First-principles data

Formula  Symmetry  Method  Electronic DOS in a window of about ±0.4 eV centered on the Fermi energy [states/eV per atom]
orthorhombic Pd-Au compound Pd3Au4  #71  DFT-PBEsol  0.709
rhombohedral Mg2IrCuO6 (magnesium iridium copper oxide)  #146  vdW-DF3-opt2  0.582